| crystal | symmetry | functional | net magnetic moment μ [Bohr magnetons per atom] |
|---|---|---|---|
| WTiLi2O6 | No. 7 | r2SCAN | 0.00 |